Calculated properties

DD-PBE0 on HSE06 geometries gives the point defect Zn$_{\mathrm{Si}}$ in c-silicon (charge -1, spin 1/2, about Cs symmetry, nucleus: Zn with 4 Si at 2.35 to 2.50 Å, part of the defect, 2.5 Å from the atom with the most spin) (remark: the isotropic part lacks core polarization) a ⁶⁷Zn isotropic hyperfine interaction A$_{iso}$ of -9.72 MHz and an axial component (A∥ − A$_{iso}$)/2 of the ⁶⁷Zn hyperfine tensor of 9.39 MHz.

RPBE predicts that Si substituting for Co at the coincidence interface of B20 CoSi(001) with O-terminated α-quartz SiO2(0001) (one antisite atom per 1.54 nm², matched at 8:7 surface cells, rotated by 0°, SiO2 strained by 2.9% and 1.8%) (remark: not checked against measurements; an idealized interface, with no sites tried inside the SiO2; the partner has distorted; the host has moments that may be an artifact; the interface was relaxed in a higher electronic state) has a segregation energy at the most stable site, relative to a substitutional site in bulk CoSi (negative = favorable segregation) of -3.47 eV.

r2SCAN meta-GGA predicts that the point defect H$_{\mathrm{i}}$ in 3C-silicon carbide (F$\bar{4}$3m) (charge -1) has a direction-independent on-site spring constant k of hydrogen of 7.2 eV/Å².

r2SCAN+rVV10 gives the ligand transfer F* + SiCl(CH3)3 → Cl* + SiF(CH3)3, which hands Cl to a top Hf atom (originally bonded to 6 F) on HfF$_4$(100) (1.52 nm² cell) a r(Cl–Hf) for the newly formed bond, product of 2.30 Å.